DFT results

Formula; Symmetry; Functional; Remark; Result
WTaS2Se2; P-6m2; r²SCAN; doubtful: it includes the strain energy of another functional's geometry; ΔEf -0.8 eV atom⁻¹
Ni3Nb; Pm-3m, no. 221; MACE-MPA-0 (machine-learned potential); -; bulk modulus B 199 GPa